First-principles data

LC-ωPBE-D3(BJ)/SMD//B3LYP-D4 run on acid hydrolysis of the P-O bond in PH(O)(OCH2CH3)-OCH2CH3 by aqueous H3O⁺, 3 added explicit waters, c(etchant) = 1 mol/L, along the associative path (remark: this method missed its lab check; probably too high, as the hydronium must stay beside the bond) finished: complexation free energy at 25 °C (reactant complex minus separated reactants) = 23.0 kJ mol⁻¹, G_rel of the 1st TS (forming P–O bond, 25 °C, zero at separated reactants) = 125.6 kJ mol⁻¹, free energy of intermediate 1 (adduct) at 25 °C with respect to the separated reactants = 97.8 kJ mol⁻¹, relative Gibbs energy of TS2 (hydrogen transfer, 25 °C, separated reactants as zero) = 100.0 kJ mol⁻¹, ΔG(IM2) relative to isolated reactants (adduct, T = 25 °C) = 101.8 kJ mol⁻¹
r2SCAN+rVV10 run on Ge dangling bond backed by two O and one Ge near the GeO2/Ge(001) interface (model 2), 1.1 Å into the amorphous GeO2 from interface 1, total charge 0, reaction: Ge• + HF → Ge-F + H (remark: one path at one site in one model; an end point may not be fully relaxed; the path dips below its start; not checked against measurements) finished: reaction energy (negative = exothermic) = 1.03 eV
r2SCAN on HSE06 geometries run on bixbyite In2O3, Ru on the In site (Ru_In), charge +2, spin 3/2, on the In site with 6 O at a mean 2.18 Å, about S6 symmetry, nucleus: O with 4 In at 2.11 to 2.25 Å, 4.01 Å from the atom with the most spin, mean of 6 alike finished: nuclear quadrupole coupling constant of ¹⁷O = 1.67 MHz, Voronoi spin population of the atom = 0.005 electrons
RPBE ΔSCF on r2SCAN+rVV10 geometries run on clean Mo(110) surface, C atom (bonded to 3 H and C; one of 2 alike) of intact adsorbed Ru(EtCp)2, 0.89 nm⁻² coverage (remark: its lab check passed, but had no case like this; partly dissociated, with a bond stretched by over 18%) finished: Fermi-referenced C 1s XPS binding energy calibrated to a single measured peak = 284.65 eV